Computed values

Task: estimate the r²SCAN with spin–orbit coupling result for cubic AlAg2LiF6 [Fm-3m].
Answer: valence spin splitting 0.00 meV, valence spin splitting coefficient α 0.00 eV Å, conduction spin splitting 0.00 meV and conduction spin splitting coefficient α 0.00 eV Å

Q: What does r²SCAN give for tetragonal Ir5MnV4 [P4/mmm]?
A: The mean Bader basin volume (V) is 9.0 Å³, the mean Bader basin volume (Mn) is 10.1 Å³ and the mean Bader basin volume (Ir) is 18.2 Å³.

Q: What does r²SCAN give for Sc12Fe6Sn [Im-3]?
A: The shear modulus is 35.2 GPa, the Young's modulus is 90.5 GPa, the Poisson ratio is 0.29, the density is 4.38 g/cm³, the hydrostatic bulk modulus is 70.4 GPa and the universal anisotropy index is 0.06.

Task: estimate the r²SCAN result for tetragonal ordered IrGa0.5Al0.5 [P4/mmm].
Answer: mean Bader basin volume (Ir) 20.3 Å³, mean Bader basin volume (Ga) 9.7 Å³ and mean Bader basin volume (Al) 4.2 Å³

Task: estimate the r²SCAN+U result for monoclinic NpLiClF4 [C2/m].
Answer: electrons per atom (filled shells, Np 6d) 1.2, band centre from the valence band top (filled shells, Np 6d) -4.02 eV, electrons per atom (filled shells, Np 5f) 3.6, band centre from the valence band top (filled shells, Np 5f) -0.93 eV, electrons per atom (filled shells, Cl 3p) 5.3 and band centre from the valence band top (filled shells, Cl 3p) -1.40 eV

Q: What does r²SCAN+U give for orthorhombic TiF3 [Cmmm]?
A: The electrons per atom (filled shells, Ti 3d) is 1.9, the band centre from the valence band top (filled shells, Ti 3d) is -3.75 eV, the electrons per atom (filled shells, F 2p) is 5.6 and the band centre from the valence band top (filled shells, F 2p) is -5.95 eV.

Q: What does r²SCAN give for tetragonal Rh6NiV [I4/mmm]?
A: The unscreened plasma energy of free electrons is 5.53 eV, the least unscreened plasma energy over polarisations is 3.77 eV, the lowest plasmon is 9.25 eV, the plasmonic quality −ε1/ε2 at 633 nm is 0.68, the sunlight absorbed by an opaque piece is 22 % and the daylight through a 10 nm film is 8 %.

Q: What does r²SCAN give for orthorhombic SnCdKRb [Amm2]?
A: The nearest neighbours (Cd–Sn) is 2.78 Å, the nearest neighbours (K–Sn) is 3.81 Å and the nearest neighbours (Rb–Sn) is 3.82 Å.

Task: estimate the r²SCAN result for tetragonal Ga2YSr [P4/mmm].
Answer: electrons per atom (filled shells, Y 4d) 2.1, band centre from the Fermi level (filled shells, Y 4d) -2.32 eV, electrons per atom (filled shells, Ga 4s) 1.4, band centre from the Fermi level (filled shells, Ga 4s) -6.10 eV, electrons per atom (filled shells, Ga 4p) 2.4 and band centre from the Fermi level (filled shells, Ga 4p) -1.74 eV

Task: estimate the HSE result for trigonal ordered Cs1.5Rb0.5MnCl4 [P-3m1].
Answer: sizes of the largest moments within atomic spheres (Mn) 4.29 μB

Q: What does r²SCAN+rVV10 give for the 119Sn Mössbauer resonance in tetragonal ordered Sn0.5Si0.5Se2 [P-42c]?
A: The isomer shift against CaSnO3 or SnO2 (Sn) is 1.65 mm/s, the quadrupole splitting (Sn) is -0.31 mm/s, the field gradient Vzz (Sn) is 3.75 ×10²¹ V/m² and the field gradient's asymmetry (Sn) is 0.00.

Q: What does r²SCAN+rVV10 give for monoclinic Ra2SiPo2S2 [P21/m]?
A: The mean Bader charge (Ra) is 1.49 e, the mean Bader charge (Si) is 1.61 e, the mean Bader charge (Po) is -0.85 e and the mean Bader charge (S) is -1.44 e.